| Crystal | Symmetry | Case | Method | Calculated band gap Eg [eV] |
|---|---|---|---|---|
| TiSi3O8 | I-42d | I212121 order | PBEsol | 4.2 |
| Fe₂TeO₆ | P4₂/mnm, no. 136 | spins alternating (100) planes | r²SCAN+rVV10 | 0.9 |